Calculated properties

We ran r2SCAN on HSE06 geometries on the complex formed by an O self-interstitial and a Si atom occupying a Hf lattice site in monoclinic hafnium dioxide (charge +1, spin 1/2, about C1 symmetry, nucleus: O with 1 O at 1.32 Å, 1 Si at 1.83 Å and 1 Hf at 2.68 Å, part of the defect and with the most spin) (remark: in a test radical the isotropic part was over 25% off the all-electron value) and found that its isotropic hyperfine interaction with the oxygen-17 nucleus is -68.8 MHz and its electron–nuclear dipolar coupling constant T for ¹⁷O (A∥ = A_iso + 2T) is -89.2 MHz.

When the complex formed by an O self-interstitial and an O self-interstitial in sapphire (aluminium oxide) (charge +2, spin 1, about C1 symmetry, nucleus: O with 3 Al at 1.86 to 2.16 Å and 1 O at 2.07 Å, with the most spin) is calculated with r2SCAN on HSE06 geometries (remark: in a test radical the isotropic part was over 25% off the all-electron value), the isotropic hyperfine interaction with the oxygen-17 nucleus is -42.0 MHz and the electron–nuclear dipolar coupling constant T for ¹⁷O (A∥ = A_iso + 2T) is -47.3 MHz.

When B on Si's site next to Ge on Si's site in α-quartz SiO2 (P3221) (charge 0, spin 1/2, about C1 symmetry, nucleus: O with 1 Ge at 1.77 Å, with the most spin) is calculated with r2SCAN on HSE06 geometries (remark: in a test radical the isotropic part was over 25% off the all-electron value), the isotropic hyperfine interaction with the oxygen-17 nucleus is -93.1 MHz and the electron–nuclear dipolar coupling constant T for ¹⁷O (A∥ = A_iso + 2T) is -135 MHz.